First-principles data

Q: What does DFT (r2SCAN) give for monoclinic Ir2 O1 Sc6 (001) [P2_1/c, No. 14]?
A: The surface energy is 1.37 J/m2.

Q: What does Boltzmann equation in the hybrid HSE06 give for CaGeO3 perovskite [Pnma, No. 62] (temperature: 300)?
A: The mean lattice thermal conductivity at 300 K by the Boltzmann equation in HSE06 is 8.86 W/(m K), the lattice thermal conductivity in its worst direction at 300 K by the Boltzmann equation in HSE06 is 8.41 W/(m K), the ratio of the best direction's lattice thermal conductivity to the worst's at 300 K by the Boltzmann equation in HSE06 is 1.12, the mean width of the phonons, as a share of their frequency, in HSE06 at 300 K is 2.1 % and the share of the lattice thermal conductivity that is tunnelling between modes at 300 K by the Boltzmann equation in HSE06 is 9.50 %.

Task: estimate the r2SCAN with the gap of HSE06, with independent particles result for monoclinic ordered In0.5Ga1.5O3 [Cm, No. 8].
Answer: film's extinction coefficient k at 193 nm 0.36 and film's refractive index n at 193 nm 2.09

Task: estimate the r2SCAN+rVV10 result for tetragonal Sb1 Te1 Th1 (001) [P4/nmm, No. 129].
Answer: work function 3.89 eV